DFT results

When a Sb interstitial (Sb_i) in Ba4TiSb4 (P4_2/nmc) is calculated with r2SCAN+rVV10 with HSE06 band edges (remark: further charges may be stable), the ZPL (e⁻ capture at q = +1) is 0.55 eV and the Franck–Condon relaxation energy on electron trapping by the +1 charge state is 0.29 eV.